{"formula": "hexagonal LiO", "sg": "P63/mmc", "experiment": "formation enthalpy -151.2 kcal/mol for Li2O2 (298 K)", "xc": "PBE+D3(BJ)", "ΔEf [eV per atom]": -1.50}